First-principles data

## monoclinic Au₂BiSbSe₄ (space group Cc), constrained to the Au₂BiSbS₄ lattice
r2SCAN+rVV10 results
electron effective mass: 0.57 electron masses

## rhombohedral ordered InSe₀.₅S₀.₅ (space group R3m), +1.5% (0001) biaxial strain, out-of-plane dimension fixed
PET-OMAD-S+D3(BJ) (machine-learned potential) results
remark: without LO-TO splitting
highest zone-center phonon: 259 cm⁻¹

## tetragonal Ca₂CdCl₈Sn (space group P4mm), P = 1.5 GPa
SevenNet-0+D3(BJ) (machine-learned potential) results
volume: 25.5 Å³ per atom

## Ga2InN3 (space group P-3m1), +1% uniaxial strain along [11-20]
HSE06@PBE results
calculated smallest direct gap: 2.019 eV

## trigonal titanium dichloride (space group P3̄m1), P = 1 GPa
PBE+D3(BJ) results
density of states within about 0.2 eV of the Fermi level: 0.652 states/eV per atom

## MnSe (space group Pmc21), -3% uniaxial strain along [100]
LDA results
magnetic moment: 0.00 μB per atom

## L12 MnNi₃
PBEsol results
elastic constant C44: 151.8 GPa
largest spin moment on one atom: 2.994 μB
experiment: ordered moment = 3.15 μB (for Mn, atomically ordered alloy, approximate value)

## trigonal molybdenum sulfide selenide (space group P3̄m1), ε_biax = -0.8% in the (0001) plane
rev-vdW-DF2 results
hole mass (harmonic mean over directions): 0.892 m_e
energy relative to the unstrained cell: 2.054 meV/atom
mean in-plane stress, positive in tension: -1.998 GPa